Simulation summary

Formula, Symmetry, System, Functional, Remark, "Overall reaction energy, normalised to the number of atoms removed [eV]"
fluorine-passivated α-Al2O3(0001) with 10.2 fluorine atoms per nm², -, "reaction Al* + 3 F* + 2 Sn(acac)2(g) → Al vacancy + AlF(acac)2(g) + 2 SnF(acac)(g) at a top Al atom (originally bonded to 3 F and 3 O), with surface reconstruction, 1.37 nm² surface cell", RPBE//r2SCAN+rVV10, "r2SCAN+rVV10 missed its lab check on which materials etch; the starting site has a lower form; the surface has many rebuilt forms, and lower ones may exist", 1.20
α-AlF3(01-12) with one added AlF3 unit, -, "reaction Al* + 3 F* + 2 CH4(g) → AlF(CH3)2(g) + 2 HF(g) at the added Al atom (originally bonded to 5 F), 1.92 nm² cell", RPBE//r2SCAN+rVV10, r2SCAN+rVV10 missed its lab check on which materials etch, 5.36
bulk solid ZrF4, C2/c, etch reaction ZrF4(s) + 2 HCOOH(g) → ZrF2(HCOO)2(g) + 2 HF(g), HSE06-D3(BJ)//r2SCAN+rVV10, only r2SCAN+rVV10 has a lab check's verdict, 2.72
GaF3(01-12) surface at a six-coordinate site, -, "reaction Ga* + 3 F* + 3 HCl(g) → Ga vacancy + GaCl3(g) + 3 HF(g) at a top Ga atom (originally bonded to 6 F), 2.01 nm^2 surface supercell", HSE06-D3(BJ)//r2SCAN+rVV10, r2SCAN+rVV10 missed its lab check on which materials etch, 2.76
beta-ZrF4 (100), -, "reaction Zr* + 4 F* + Sn(acac)2(g) → Zr vacancy + ZrF3(acac)(g) + SnF(acac)(g) at a top Zr atom (originally bonded to 6 F), 1.54 nm^2 surface supercell", r2SCAN+rVV10, this method missed its lab check on which materials etch, 2.99
Cl-terminated m-HfO2(-111) (9.2 Cl nm⁻²), -, "reaction Hf* + 4 Cl* + 2 Hacac(g) → Hf vacancy + HfCl2(acac)2(g) + 2 HCl(g) at a top Hf atom (originally bonded to 4 O and 3 Cl), 1.31 nm^2 surface supercell", HSE06-D3(BJ)//r2SCAN+rVV10, r2SCAN+rVV10 missed its lab check on which materials etch; includes the strain of a crowded layer; may include a rearrangement of the surface, 1.03
bulk solid NiCl2, R-3m, etch reaction NiCl2(s) + 2 CO(g) → NiCl2(CO)2(g), rev-vdW-DF2//r2SCAN+rVV10, only r2SCAN+rVV10 has a lab check's verdict, -0.27